{"compound": "the aqueous cleavage of the Al-N bond of Al(OH)2(H2O)-NHAl(OH)2(H2O) (a cluster model of AlN) by H2O2 (keeping its O-O bond)", "system": "3 further explicit waters, etchant at 1 mol/L, a path on which the metal first binds the new group", "method": "ωB97M-V/SMD//B3LYP-D4", "remark": "this method missed its lab check; the metal has fewer neighbors than in many solids, so may react far more easily than its film; the metal may hold too few waters; ωB97M-V's barriers on metals are below measured ones; forms with a further bridge, which can be much lower, were left out", "Δ‡G at 25 °C (greatest increase from the reactants or any preceding local minimum) [kJ/mol]": 67.3, "lg(k/s⁻¹) per bond from Eyring theory at 25 °C and c(etchant) = 1 mol/L": 1.0}
{"compound": "pure-water hydrolysis of Si-O in Si(CH2CH2CF3)(OH)2-OSiH3, a cluster model of a low-κ film or a silane monolayer", "system": "+3 explicit H2O, pure H2O, associative, not the lowest path found", "method": "r2SCAN-D4/SMD//B3LYP-D4", "remark": "this method missed its lab check", "Δ‡G at 25 °C (greatest increase from the reactants or any preceding local minimum) [kJ/mol]": 89.8}
{"compound": "rupture of the Si–N linkage upon OH⁻ attack on SiF3–N(SiH3)2 (a molecular model of silicon nitride) in aqueous media", "system": "with 4 extra explicit water molecules and 1 M etchant, via an associative route", "method": "ωB97M-V/C-PCM//B3LYP-D4", "remark": "this method missed its lab check; ωB97M-V's Si-N barriers are far below those from measured etch rates", "Δ‡G at 25 °C (greatest increase from the reactants or any preceding local minimum) [kJ/mol]": 82.7, "lg(k/s⁻¹) per bond from Eyring theory at 25 °C and c(etchant) = 1 mol/L": -1.7}
{"compound": "HF2⁻-induced splitting of the Sn–N bond in the oxidized tin nitride surface model SnF3-NHSn(OH)3 under aqueous conditions", "system": "3 additional explicit water molecules, 1 M etchant, pathway in which the metal first binds the incoming group", "method": "ωB97M-V/SMD//B3LYP-D4", "remark": "this method missed its lab check; the metal has fewer neighbors than in many solids, so may react far more easily than its film; the metal may hold too few waters; ωB97M-V's barriers on metals are below measured ones; forms with a further bridge, which can be much lower, were left out", "Δ‡G at 25 °C (greatest increase from the reactants or any preceding local minimum) [kJ/mol]": 109.2, "lg(k/s⁻¹) per bond from Eyring theory at 25 °C and c(etchant) = 1 mol/L": -6.3}
{"compound": "the aqueous cleavage of the Si-H bond of SiH(NH2)2-H (a cluster model of hydrogen-rich nitride or polysilazane) by F⁻", "system": "3 further explicit waters, etchant at 1 mol/L, associative path", "method": "LC-ωPBE-D3(BJ)/SMD//B3LYP-D4", "remark": "this method missed its lab check", "Δ‡G at 25 °C (greatest increase from the reactants or any preceding local minimum) [kJ/mol]": 87.2, "lg(k/s⁻¹) per bond from Eyring theory at 25 °C and c(etchant) = 1 mol/L": -2.5}
{"compound": "aqueous cleavage of the Si-H bond of Si(CH3)3-H (a cluster model of hydrogen-rich SiC or SiCO) by water", "system": "microsolvated by 3 additional waters, in pure water, direct adduct-free channel", "method": "PBE0-D3(BJ)/SMD//B3LYP-D4", "remark": "this method missed its lab check", "Δ‡G at 25 °C (greatest increase from the reactants or any preceding local minimum) [kJ/mol]": 160.5, "log10 of the Eyring rate constant per bond (s⁻¹) in pure water at 25 °C": -15.3}
{"compound": "Si-O bond-breaking step in wet etching of low-k SiCOH (modeled by the Si(CH3)2(OH)-OSiH3 cluster) by aqueous H2PO4⁻", "system": "adduct-free direct alternative to the lowest reaction path identified, at 1 M etchant with 3 more explicit waters", "method": "r2SCAN-D4/SMD//B3LYP-D4", "remark": "this method missed its lab check", "Δ‡G at 25 °C (greatest increase from the reactants or any preceding local minimum) [kJ/mol]": 94.6}
{"compound": "the aqueous cleavage of the Si-H bond of Si(SiH3)2(OH)-H (a cluster model of silicon) by water (helped by H3PO4)", "system": "3 further explicit waters, etchant at 1 mol/L, associative path", "method": "ωB97M-V/C-PCM//B3LYP-D4", "remark": "this method missed its lab check", "Δ‡G at 25 °C (greatest increase from the reactants or any preceding local minimum) [kJ/mol]": 113.4, "lg(k/s⁻¹) per bond from Eyring theory at 25 °C and c(etchant) = 1 mol/L": -7.1}
{"compound": "splitting of Si(OH)3–CH3 (a cluster mimicking low-k organosilica) at the Si–C bond by HF under aqueous conditions", "system": "2 further explicit waters, etchant at 1 mol/L, a second alternative to the lowest path found, dissociative path", "method": "ωB97M-V/SMD//B3LYP-D4", "remark": "this method missed its lab check; rough, as a constrained structure stands in for a saddle", "Δ‡G at 25 °C (greatest increase from the reactants or any preceding local minimum) [kJ/mol]": 188.3}
{"compound": "Si–Ge bond cleavage in SiH(GeH3)2-GeH3 (a cluster model of SiGe) by NH2O⁻ in aqueous solution", "system": "with 3 extra explicit water molecules and 1 M etchant, via an associative route", "method": "PBE0-D3(BJ)/SMD//B3LYP-D4", "remark": "this method missed its lab check; ωB97M-V's barriers for Ge and SiGe are far above those from measured etch rates", "Δ‡G at 25 °C (greatest increase from the reactants or any preceding local minimum) [kJ/mol]": 72.4, "lg(k/s⁻¹) per bond from Eyring theory at 25 °C and c(etchant) = 1 mol/L": 0.1}
{"compound": "GeH(OH)2-GeH3 + F⁻ + NH4⁺ in water, Ge-Ge bond cleavage (cluster model of germanium)", "system": "explicit solvation by 3 extra waters, 1 molar etchant in preassociated form, associative channel, distinct from the lowest channel identified", "method": "ωB97M-V/SMD//B3LYP-D4", "remark": "this method missed its lab check; ωB97M-V's barriers for Ge and SiGe are far above those from measured etch rates", "Δ‡G at 25 °C (greatest increase from the reactants or any preceding local minimum) [kJ/mol]": 125.0}
{"compound": "oxidative attack of H2O2 together with HF on the Si–Si bond of the silicon model cluster Si(SiH3)2F-SiH3 in water", "system": "stepwise oxidation mechanism, with 3 additional explicit waters, etchant as a preformed complex at 1 M", "method": "ωB97M-V/C-PCM//B3LYP-D4", "remark": "this method missed its lab check", "Δ‡G at 25 °C (greatest increase from the reactants or any preceding local minimum) [kJ/mol]": 97.6, "common logarithm of the transition-state theory (TST) rate per bond per second with 1 molar pre-associated etchant at 25 °C": -4.3}
{"compound": "rupture of the Si–N linkage upon OH⁻ attack on Si(OH)3–NH2 (a molecular model of silicon nitride) in aqueous media", "system": "with 2 extra explicit water molecules and 1 M etchant, via an associative route", "method": "r2SCAN-D4/SMD//B3LYP-D4", "remark": "this method missed its lab check; ωB97M-V's Si-N barriers are far below those from measured etch rates", "Δ‡G at 25 °C (greatest increase from the reactants or any preceding local minimum) [kJ/mol]": 46.0, "lg(k/s⁻¹) per bond from Eyring theory at 25 °C and c(etchant) = 1 mol/L": 4.7}
{"compound": "Si–O bond cleavage in Si(OH)3-OSi(OH)2F (a cluster model of SiO2) by HF2⁻ in aqueous solution", "system": "with 3 extra explicit water molecules and 1 M etchant, via an associative route", "method": "ωB97M-V/C-PCM//B3LYP-D4", "remark": "this method missed its lab check", "Δ‡G at 25 °C (greatest increase from the reactants or any preceding local minimum) [kJ/mol]": 40.9, "lg(k/s⁻¹) per bond from Eyring theory at 25 °C and c(etchant) = 1 mol/L": 5.6}
{"compound": "oxidation of the Si–Ge bond in the SiGe cluster model SiH2(GeH3)-GeH3 by HO2⁻ in water", "system": "with 2 more explicit water molecules and 1 mol dm⁻³ etchant, oxidation in more than one step, not the most favourable route found", "method": "ωB97M-V/SMD//B3LYP-D4", "remark": "this method missed its lab check; rough, as a constrained structure stands in for a saddle; ωB97M-V's barriers for Ge and SiGe are far above those from measured etch rates", "Δ‡G at 25 °C (greatest increase from the reactants or any preceding local minimum) [kJ/mol]": 64.7}
{"compound": "the aqueous cleavage of the Ta-O bond of TaO(OH)2-OTaO(OH)2 (a cluster model of Ta2O5) by HF2⁻", "system": "4 further explicit waters, etchant at 1 mol/L, a path on which the metal first binds the new group", "method": "ωB97M-V/C-PCM//B3LYP-D4", "remark": "this method missed its lab check; the metal has fewer neighbors than in many solids, so may react far more easily than its film; the metal may hold too few waters; ωB97M-V's barriers on metals are below measured ones; forms with a further bridge, which can be much lower, were left out", "Δ‡G at 25 °C (greatest increase from the reactants or any preceding local minimum) [kJ/mol]": 70.6, "lg(k/s⁻¹) per bond from Eyring theory at 25 °C and c(etchant) = 1 mol/L": 0.4}
{"compound": "H3O⁺-assisted cleavage of the In–N bond by HF in water for the InF2(H2O)-NHIn(OH)2(H2O) cluster model of InN", "system": "3 more waters included explicitly, 1 mol dm⁻³ etchant with its components already associated, metal first takes up the new ligand", "method": "ωB97M-V/C-PCM//B3LYP-D4", "remark": "this method missed its lab check; the metal has fewer neighbors than in many solids, so may react far more easily than its film; the metal may hold too few waters; ωB97M-V's barriers on metals are below measured ones; forms with a further bridge, which can be much lower, were left out", "Δ‡G at 25 °C (greatest increase from the reactants or any preceding local minimum) [kJ/mol]": 88.0, "common logarithm of the transition-state theory (TST) rate per bond per second with 1 molar pre-associated etchant at 25 °C": -2.6}
{"compound": "water-induced Ge–Ge bond scission in the GeH2(GeH3)-GeH3 cluster model of germanium in aqueous solution", "system": "microsolvated by 4 additional waters, in pure water, direct adduct-free channel", "method": "ωB97M-V/SMD//B3LYP-D4", "remark": "this method missed its lab check; ωB97M-V's barriers for Ge and SiGe are far above those from measured etch rates", "Δ‡G at 25 °C (greatest increase from the reactants or any preceding local minimum) [kJ/mol]": 171.7, "log10 of the Eyring rate constant per bond (s⁻¹) in pure water at 25 °C": -17.3}
{"compound": "the aqueous oxidation of the Ge-Ge bond of Ge(OH)2F-GeH3 (a cluster model of germanium) by HO2⁻", "system": "3 further explicit waters, etchant at 1 mol/L, multistep oxidation", "method": "LC-ωPBE-D3(BJ)/SMD//B3LYP-D4", "remark": "this method missed its lab check; ωB97M-V's barriers for Ge and SiGe are far above those from measured etch rates", "Δ‡G at 25 °C (greatest increase from the reactants or any preceding local minimum) [kJ/mol]": 104.0, "lg(k/s⁻¹) per bond from Eyring theory at 25 °C and c(etchant) = 1 mol/L": -5.4}
{"compound": "the aqueous cleavage of the Si-Ge bond of Si(GeH3)(OH)2-GeH3 (a cluster model of SiGe) by HF2⁻", "system": "4 further explicit waters, etchant at 1 mol/L, associative path", "method": "ωB97M-V/C-PCM//B3LYP-D4", "remark": "this method missed its lab check; ωB97M-V's barriers for Ge and SiGe are far above those from measured etch rates", "Δ‡G at 25 °C (greatest increase from the reactants or any preceding local minimum) [kJ/mol]": 38.2, "lg(k/s⁻¹) per bond from Eyring theory at 25 °C and c(etchant) = 1 mol/L": 6.1}
{"compound": "aqueous cleavage of the Si-Si bond of Si(OH)-Si at a corner of a ten-atom cage cut from silicon and capped with H, as on a (111) face (a cluster model of silicon) by HF with H3O⁺", "system": "1 M pre-complexed etchant, +3 explicit H2O, associative route", "method": "ωB97M-V/C-PCM//B3LYP-D4", "remark": "this method missed its lab check; a lower path may exist", "Δ‡G at 25 °C (greatest increase from the reactants or any preceding local minimum) [kJ/mol]": 126.9, "common logarithm of the transition-state theory (TST) rate per bond per second with 1 molar pre-associated etchant at 25 °C": -9.4}
{"compound": "the aqueous cleavage of the Si-H bond of Si(OSiH3)(SiH3)2-H (a cluster model of silicon's native oxide) by acid hydrolysis with H3O⁺", "system": "3 further explicit waters, etchant at 1 mol/L, direct path with no adduct", "method": "DLPNO-CCSD(T)/CBS//B3LYP-D4 plus ωB97M-V/SMD solvation", "remark": "this method missed its lab check; a structure keeps a stray imaginary mode; probably too high, as the hydronium must stay beside the bond", "Δ‡G at 25 °C (greatest increase from the reactants or any preceding local minimum) [kJ/mol]": 140.6, "lg(k/s⁻¹) per bond from Eyring theory at 25 °C and c(etchant) = 1 mol/L": -11.8}
{"compound": "HCl attack on an AlCl2(H2O)-OAl(OH)2(H2O) cluster representing Al2O3 with Al–O bond rupture in aqueous medium", "system": "3 more waters included explicitly, 1 mol dm⁻³ etchant with its components already associated, metal first takes up the new ligand", "method": "ωB97M-V/C-PCM//B3LYP-D4", "remark": "this method missed its lab check; the metal has fewer neighbors than in many solids, so may react far more easily than its film; the metal may hold too few waters; ωB97M-V's barriers on metals are below measured ones; forms with a further bridge, which can be much lower, were left out", "Δ‡G at 25 °C (greatest increase from the reactants or any preceding local minimum) [kJ/mol]": 60.6, "common logarithm of the transition-state theory (TST) rate per bond per second with 1 molar pre-associated etchant at 25 °C": 2.2}
{"compound": "HF2⁻-induced Si–H bond rupture in SiH(SiH3)F-H (a molecular model of silicon) in aqueous media", "system": "with 3 extra explicit water molecules and 1 M etchant, via an associative route", "method": "LC-ωPBE-D3(BJ)/SMD//B3LYP-D4", "remark": "this method missed its lab check", "Δ‡G at 25 °C (greatest increase from the reactants or any preceding local minimum) [kJ/mol]": 57.5, "lg(k/s⁻¹) per bond from Eyring theory at 25 °C and c(etchant) = 1 mol/L": 2.7}
{"compound": "F⁻/NH4⁺-driven aqueous cleavage of the Si-O bond in the SiO_xN_y model cluster Si(NH2)2(OH)-OSiH3", "system": "1 M pre-complexed etchant, +3 explicit H2O, associative route", "method": "PBE0-D3(BJ)/SMD//B3LYP-D4", "remark": "this method missed its lab check; probably overstates the barrier, as another protonated group would leave first", "largest free energy barrier at 25 °C measured from the reactants or any preceding on- or off-pathway minimum [kJ/mol]": 71.2, "common logarithm of the transition-state theory (TST) rate per bond per second with 1 molar pre-associated etchant at 25 °C": 0.3}
{"compound": "the aqueous cleavage of the Si-O bond of Si(OH)3-OSO2OH (a cluster model of SiO2 in sulfuric acid) by H2PO4⁻", "system": "3 further explicit waters, etchant at 1 mol/L, associative path", "method": "r2SCAN-D4/SMD//B3LYP-D4", "remark": "this method missed its lab check", "Δ‡G at 25 °C (greatest increase from the reactants or any preceding local minimum) [kJ/mol]": 29.9, "lg(k/s⁻¹) per bond from Eyring theory at 25 °C and c(etchant) = 1 mol/L": 7.6}
{"compound": "Zr-O cleavage by aqueous HO2⁻ (O-O bond preserved) in a Zr(OH)3-OZr(OH)3 cluster representing ZrO2", "system": "3 further explicit waters, etchant at 1 mol/L, a second alternative to the lowest path found, a path on which the metal first binds the new group", "method": "LC-ωPBE-D3(BJ)/SMD//B3LYP-D4", "remark": "this method missed its lab check; the metal has fewer neighbors than in many solids, so may react far more easily than its film; the metal may hold too few waters; ωB97M-V's barriers on metals are below measured ones; forms with a further bridge, which can be much lower, were left out", "Δ‡G at 25 °C (greatest increase from the reactants or any preceding local minimum) [kJ/mol]": 40.7}
{"compound": "In–P bond scission in In(OH)2(H2O)-PH2, a molecular model of InP, via acidic hydrolysis with H3O⁺ in water", "system": "1 explicit waters beyond the reactants, c(etchant) = 1 mol/L, hydrolysis", "method": "r2SCAN-D4/SMD//B3LYP-D4", "remark": "this method missed its lab check; the metal has fewer neighbors than in many solids, so may react far more easily than its film; the metal may hold too few waters; with so few waters the barrier may be far off; ωB97M-V's barriers on metals are below measured ones", "Δ‡G at 25 °C (greatest increase from the reactants or any preceding local minimum) [kJ/mol]": 91.1, "lg(k/s⁻¹) per bond from Eyring theory at 25 °C and c(etchant) = 1 mol/L": -3.2}
{"compound": "aqueous-phase F⁻ attack that cleaves the Si–N bond of the SiN_x model cluster SiF3-N(SiH3)2", "system": "plus 6 explicit H2O, etchant conc. 1 M, proceeding associatively on a path other than the lowest found", "method": "r2SCAN-D4/SMD//B3LYP-D4", "remark": "this method missed its lab check; rough, as a constrained structure stands in for a saddle; ωB97M-V's Si-N barriers are far below those from measured etch rates", "Δ‡G at 25 °C (greatest increase from the reactants or any preceding local minimum) [kJ/mol]": 40.6}
{"compound": "Si-C bond-breaking step in wet etching of low-k SiCOH (modeled by the Si(OSiH3)2(OH)-CH3 cluster) by aqueous NH2O⁻", "system": "plus 3 explicit H2O, etchant conc. 1 M, proceeding associatively on a path other than the lowest found", "method": "r2SCAN-D4/SMD//B3LYP-D4", "remark": "this method missed its lab check", "Δ‡G at 25 °C (greatest increase from the reactants or any preceding local minimum) [kJ/mol]": 150.1}
{"compound": "the aqueous cleavage of the Si-O bond of Si(OH)2F-OSiH3 (a cluster model of SiO2) by H3PO4 with H3O⁺", "system": "3 further explicit waters, etchant at 1 mol/L, its parts already together, an alternative to the lowest path found, associative path", "method": "ωB97M-V/SMD//B3LYP-D4", "remark": "this method missed its lab check", "Δ‡G at 25 °C (greatest increase from the reactants or any preceding local minimum) [kJ/mol]": 79.3}
{"compound": "the aqueous cleavage of the Ge-Si bond of Ge(SiH3)(OH)F-SiH3 (a cluster model of SiGe) by water", "system": "3 further explicit waters, in pure water, associative path", "method": "ωB97M-V/SMD//B3LYP-D4", "remark": "this method missed its lab check; ωB97M-V's barriers for Ge and SiGe are far above those from measured etch rates", "Δ‡G at 25 °C (greatest increase from the reactants or any preceding local minimum) [kJ/mol]": 158.3, "log10 of the Eyring rate constant per bond (s⁻¹) in pure water at 25 °C": -14.9}